Calculated properties

[LDA] monoclinic RbSnCl₂I [P2₁/m], (110) facet, t_film = 9.2 Å: ionization energy = 6.3 eV
[HISS] tetragonal CdZn₂STe₂ [I-4m2], (100) facet, t_film = 6.3 Å: ionization energy = 5.9 eV
[HISS] In4N3As [P3m1], (11-20) surface, 3.7 Å film: ionization energy = 6.2 eV
[PBEsol] orthorhombic LaO₂ [Immm], (010) facet, t_film = 13.2 Å: ionization energy = 4.7 eV
[vdW-DF-C09] Ca₂MnI₆, point defect S_{I} in a sheet, sublattice concentration 1/24 (remark: doubtful): ionization energy = 6.0 eV
[HSE06+D3] trigonal SnP₂O₆F₂ [P-3], two-dimensional (2D) nanosheet, 1-layer: ionization energy = 9.9 eV
[r2SCAN] orthorhombic Lu₂TiO₅ [Cmcm], (001) facet, t_film = 15.4 Å: ionization energy = 4.5 eV
[HSE06] Mg3MnO4 [I4/mmm], (100) surface, 8.5 Å film (remark: not the ground state): ionization energy = 3.4 eV
[v2-sregTM] tetragonal NdTeCl [P4/nmm], (001) facet, t_film = 8.0 Å: ionization energy = 6.0 eV
[LDA] monoclinic HfS₂Cl₂ [C2/m], two-dimensional (2D) nanosheet, 1-layer: ionization energy = 6.4 eV
[HSE12] Pb4S3Se [Pmmn], (100) surface, 10.5 Å film: ionization energy = 4.6 eV
[PBEsol] Bi₂Se₂Te, two-dimensional (2D) nanosheet (remark: doubtful): ionization energy = 5.4 eV
[PBEsol+D3(BJ)] orthorhombic Zn₂AlNO₂ [Cmc2₁], (100) facet, t_film = 9.5 Å: ionization energy = 5.6 eV
[HSE03] monoclinic Ga₄BNP₄ [Cm], (010) facet, t_film = 5.4 Å: ionization energy = 5.8 eV
[PBEsol+D3(BJ)] rhombohedral SbSeCl [R-3m], two-dimensional (2D) nanosheet, N = 3 layers (remark: doubtful): ionization energy = 6.4 eV
[PBEsol] Zr2N2O [C2/m], (100) surface, 9.5 Å film: ionization energy = 4.2 eV
[PBEsol] trigonal CuGaTe₂ [P3m1], (11-20) facet, t_film = 6.4 Å: ionization energy = 4.9 eV
[r2SCAN] NaSrBi [P-62m], (10-10) surface, 21.6 Å film: ionization energy = 3.0 eV
[HSE06] orthorhombic CdZn₄S₃Te₂ [Imm2], (100) facet, t_film = 8.1 Å: ionization energy = 5.8 eV
[HSE06] MgZnS2 [Pnma], (100) surface, 9.4 Å film: ionization energy = 6.3 eV
[r2SCAN] Sr2Sn3O8 [C2/m], (110) surface, 5.6 Å film: ionization energy = 5.5 eV
[WC] monoclinic Bi₂Se₃ [P2₁/m], (100) facet, t_film = 14.4 Å: ionization energy = 5.6 eV
[HSE12] Bi₂Sb₂S₃Te₃, point defect V_{Te}[0] (6-fold site) in a sheet, calculated in a cell of 20 atoms: ionization energy = 4.9 eV
[WC] RbLiCl2 [P4/nmm], (100) surface, 4.7 Å film: ionization energy = 6.3 eV
[optB88-vdW] CaMgSi2P4 [I-4], (100) surface, 6.3 Å film: ionization energy = 5.7 eV
[HSE06+D3(BJ)] rhombohedral HfTeHI [R3m], two-dimensional (2D) nanosheet, N = 2 layers (remark: doubtful): ionization energy = 3.4 eV
[HSE06] RbLiZnO2 [C2/m], (110) surface, 12.7 Å film: ionization energy = 4.1 eV
[HSE06] tetragonal Ag₂HgBr₄ [I-42m], (101) facet, t_film = 5.4 Å: ionization energy = 7.2 eV
[r2SCAN] orthorhombic Mg₂ZnO₃ [Ama2], (010) facet, t_film = 7.9 Å: ionization energy = 6.0 eV
[PBEsol] KCuO₂, slab cut parallel to the (100) plane, about 9 Å thick, with rubidium in place of the outermost potassium: ionization energy = 3.4 eV
[HLE16] orthorhombic Ag₂SiSe₃ [Cmc2₁], (100) facet, t_film = 18.0 Å: ionization energy = 6.9 eV
[r2SCAN+D4] rhombohedral CsBiSTe [R3m], (11-20) facet, t_film = 6.5 Å: ionization energy = 4.8 eV